First-principles data

XeF2 adsorbed on bare θ-TaN(0001), ending in Ta (coverage 1.12 per nm², reacted: split into Xe (on Ta) and 2 × F (on Ta), 2 Xe-F bonds opened) was studied in vdW-DF2 (remark: the surface is metastable, as it has a lower form), where its shortest bond length between an F atom of the adsorbate and an Ta atom of the surface equals 2.25 Å.